DFT results

Calculations on Re2O3(PO4)2 in Pnma with r²SCAN yield a conduction-band effective mass of 3.50 m_0.

Calculations on Ba2CaUO6 in P21/c with r2SCAN + spin-orbit coupling yield a hole-band spin splitting of 0.00 meV, a valence-band spin-splitting constant of 0.00 eV Å, a conduction band spin-splitting energy of 0.00 meV and a linear spin-splitting coefficient of the conduction band of 0.00 eV Å.